DFT results

Rb2ZrF6 (P-3m1) by HSE06 => theoretical smallest valence-to-conduction band separation at the same k-point 9.22 eV, theoretical density 3.83 g/cm3, decomposition energy ΔEd (compound minus competing phases) -9 meV/atom
CuZn2GaSe4 (P2221) by r²SCANh => theoretical smallest valence-to-conduction band separation at the same k-point 1.54 eV, theoretical density 5.42 g/cm3, decomposition energy ΔEd (compound minus competing phases) 3 meV/atom
TlMoCl6 (Cm) by HSE06 => theoretical smallest valence-to-conduction band separation at the same k-point 1.49 eV, theoretical density 3.32 g/cm3
NaAlP8 (C2) by HSE06 => theoretical smallest valence-to-conduction band separation at the same k-point 0.84 eV
Rb3(OH)3·2H2O (Pm) by HSE06 => theoretical smallest valence-to-conduction band separation at the same k-point 5.63 eV
CrOF (P42/mmc) by HSE06 => theoretical smallest valence-to-conduction band separation at the same k-point 4.57 eV
Pb2Fe5O9 (Cm) by r²SCAN+U => theoretical smallest valence-to-conduction band separation at the same k-point 0.77 eV
LiYS2 (Cm) by HSE06 => theoretical smallest valence-to-conduction band separation at the same k-point 1.86 eV
Ca2ScOsO6 (P21/c) by r²SCAN => theoretical smallest valence-to-conduction band separation at the same k-point 1.15 eV
CaCuTeI (P3m1) by HSE06 => theoretical smallest valence-to-conduction band separation at the same k-point 2.49 eV
KYSiSe4 (P21) by r²SCAN+rVV10 => theoretical smallest valence-to-conduction band separation at the same k-point 2.64 eV
BaSr5O6 (Cmmm) by HSE06 => theoretical smallest valence-to-conduction band separation at the same k-point 4.01 eV, theoretical density 5.21 g/cm3, decomposition energy ΔEd (compound minus competing phases) 23 meV/atom
Cu2Pd3F10 (P21/c) by HSE06 => theoretical smallest valence-to-conduction band separation at the same k-point 3.47 eV
K2CuF4 (Cmce) by r²SCAN+rVV10 => theoretical smallest valence-to-conduction band separation at the same k-point 1.35 eV
4H-SiC (P63mc) by r²SCANh => theoretical smallest valence-to-conduction band separation at the same k-point 4.41 eV, theoretical density 3.24 g/cm3, decomposition energy ΔEd (compound minus competing phases) -316 meV/atom; vs measured: density = 3.21 g/cm³ (4H); SiC (3C, F-43m): smallest direct gap = 6.0 eV (298 K)
LiFeSiO4 (Imma) by r²SCAN => theoretical smallest valence-to-conduction band separation at the same k-point 0.97 eV